First-principles data

According to HSE06 hybrid DFT, Ti$_{2}$VRh (P4/mmm) has an elastic Debye temperature of 454.6 K.